Calculations on Si: silicon with 3 B added and 4 Si removed, in charge state −1, structure b9e1fb with PBEsol yield a relative energy (starting structure = 0) of -1.13 eV.